Within r2SCAN+rVV10, the band of the Ga-O stretch of OH bonded to Ga (the lower in wavenumber of 2 such; one mode per cell) at the reacting site before the step O-ZrCl3* + H2O → O-ZrCl2(OH)* + HCl (earlier: ZrCl4 binds at O-H and loses Cl as HCl) on amorphous InGaZnO4 with 6.9 OH/nm² (lateral cell size 1.2 nm²) (remark: one small patch, and a learned potential made the glass; other bonds also changed, which the equation doesn't show) is found to have a mean length of the stretching bonds of 1.815 Å and a Cartesian force constant between the bond's two atoms (along the bond) of 17.2 eV/Å².

The band of the C-C stretch of CH2 bonded to two C (mixed with the bend of CH bonded to two C and Ru; C-C stretch of CH bonded to two C and Ru; one mode per cell) at the reacting site after the step Ru(chd)(CO)3 → Ru(chd)(CO)2* + CO (chd = 1,3-cyclohexadiene) on NH2/NH-terminated β-Si3N4(0001) (6.0 NH2 nm⁻², 6.0 NH nm⁻²) (lateral cell size 1.5 nm²) was studied in PBEsol (remark: the product may have lower forms), where its mean length of the stretching bonds equals 1.510 Å.

Within rev-vdW-DF2, the band of the symmetric N-C stretch of CH3 bonded to N (2 modes per cell) at the reacting site after the step O-H* + HfCp(NMe2)3 → O-Hf(C5H5)(NMe2)2* + HNMe2 on OH-terminated α-cristobalite SiO2(101) with 4.9 single Si-OH groups per nm² (lateral cell size 1.6 nm²) (remark: the product may have lower forms) is found to have a mean length of the stretching bonds of 1.463 Å.

The band of the C-C stretch of CH2 bonded to C and Si (mixed with the rock of CH3 bonded to C; wag of CH2 bonded to C and Si; the higher in wavenumber of 2 such; one mode per cell) at the reacting site after the step O-H* + Si(nPr)Cl3 → O-Si(nPr)Cl2* + HCl on hydroxylated m-HfO2(-111) with 2.3 terminal and 2.3 bridging OH groups per nm² (lateral cell size 1.3 nm²) was studied in r2SCAN+rVV10 (remark: the product may have lower forms), where its mean length of the stretching bonds equals 1.529 Å, its Cartesian force constant between the bond's two atoms (along the bond) equals 16.8 eV/Å² and its share of the named motion in the band equals 38 %.

Within rev-vdW-DF2, the band of the symmetric Hf-N stretch of NH2 bonded to Hf (one mode per cell) at the reacting site before the step N-H* + N-Hf(NH2)3* → (N)2Hf(NH2)2* + NH3 (earlier: HfCl4 binds at N-H and loses Cl as HCl, then NH3 replaces the grafted group's Cl with NH2, releasing HCl (three times)) on NH2/H-terminated AlN(10-10) (one NH2 on each surface Al, one H on each surface N) (lateral cell size 0.9 nm²) is found to have a mean length of the stretching bonds of 2.070 Å.

The band of the symmetric Ge-H stretch of GeH3 bonded to Ge (one mode per cell) at the reacting site after the step Ge2H6(g) → Ge2H5* + H* (at the two atoms of one dimer (bare Si and bare Si)) on otherwise hydrogen-saturated 2×1 silicon (001) surface (lateral cell size 2.4 nm²) was studied in rev-vdW-DF2 (remark: the product may have lower forms), where its mean length of the stretching bonds equals 1.541 Å.

Within rev-vdW-DF2, the band of the Ge-S stretch of SH bonded to Ge (2 modes per cell) at the reacting site before the step S-H* + SiMe3(NMe2) → S-SiMe3* + HNMe2 on Ge(100)-(2×1) with coadsorbed SH and H (one pair per dimer, all SH along one edge of the dimer row) (lateral cell size 1.3 nm²) is found to have a mean length of the stretching bonds of 2.276 Å.

The band of the Ir-H stretch of IrH bonded to 9 Ir and Si (one mode per cell) at the reacting site after the step SiH3* → SiH2* + H* (earlier: SiH4 dissociates at its bond to H) on adsorbate-free Ir(111) (lateral cell size 1.0 nm²) was studied in PBEsol (remark: one H had left the Si atom beforehand, which the equation doesn't show; the product may have lower forms), where its mean length of the stretching bonds equals 1.613 Å.

The band of the W-Cl stretch of Cl bonded to Ru and W (one mode per cell) at the reacting site after the step WCl4* → WCl3* + Cl* (earlier: WCl5 dissociates at its bond to Cl) on adsorbate-free Ru(0001) (lateral cell size 1.0 nm²) was studied in r2SCAN+rVV10 (remark: the product may have lower forms), where its mean length of the stretching bonds equals 2.334 Å and its Cartesian force constant between the bond's two atoms (along the bond) equals 8.8 eV/Å².

The band of the antisymmetric Zr-F stretch of F bonded to three Zr (mixed with the Zr-F stretch of F bonded to two Zr; one mode per cell) on fluorinated monoclinic ZrO2(-111), with 18.0 F per nm² (lateral cell size 1.3 nm²) was studied in rev-vdW-DF2, where its mean length of the stretching bonds equals 2.085 Å.

The band of the symmetric Mo-O stretch of O bonded to Cu and Mo (one mode per cell) at the reacting site after the step MoO2Cl2 → MoO2Cl* + Cl* on adsorbate-free Cu(111) (lateral cell size 0.9 nm²) was studied in rev-vdW-DF2 (remark: the product may have lower forms), where its mean length of the stretching bonds equals 1.740 Å.

The band of the Si-Si stretch of SiH bonded to two Cl and Si (mixed with the symmetric Si-Cl stretch of Cl bonded to Si; motion of the slab's own bonds; one mode per cell) at the reacting site after the step SiH2Cl2(g) → SiHCl2* + H* (at the two atoms of one dimer (bare Si and bare Si)) on clean Si0.75Ge0.25(001)-2×1 (2.4 nm² cell) was studied in PBEsol (remark: the product may have lower forms), where its mean length of the stretching bonds equals 2.328 Å.

The band of the symmetric Si-C stretch of CH3 bonded to Si (one mode per cell) at the reacting site after the step SiMe3(NMe2) → SiMe3* + NMe2* on bare InP(110) surface (lateral cell size 1.5 nm²) was studied in rev-vdW-DF2 (remark: the product may have lower forms), where its mean length of the stretching bonds equals 1.880 Å.

Within rev-vdW-DF2, the band of the O-H stretch of OH bonded to two Al (one mode per cell) at the reacting site before the step O-SiMe3* + TiCl4 → O-TiCl3* + SiMe3Cl (earlier: SiMe3(NMe2) binds at O-H and loses NMe2 as HNMe2) on hydroxylated α-Al2O3(0001), with 15.3 bridging OH per nm² (1.4 nm² cell) is found to have a mean length of the stretching bonds of 0.972 Å.

The band of the antisymmetric La-O stretch of OH bonded to three La (mixed with the bend of OH bonded to three La; 2 modes per cell) at the reacting site after the step O-H* + MoO2Cl2 → O-MoO2Cl* + HCl on hydroxylated h-La2O3(0001) (10.0 OH nm⁻²) (lateral cell size 1.2 nm²) was studied in r2SCAN+rVV10 (remark: one of several forms of this termination; the product may have lower forms), where its mean length of the stretching bonds equals 2.468 Å and its Cartesian force constant between the bond's two atoms (along the bond) equals 2.8 eV/Å².